orthorhombic ordered Hg0.5Zn0.5Te in Pmn2_1, no. 31 was studied in hybrid DFT (HSE06), where its calculated band gap equals 0.92 eV.
rhombohedral MnSc3Se6 in R-3, no. 148 was studied in DFT (r2SCAN), where its calculated band gap equals 0.22 eV.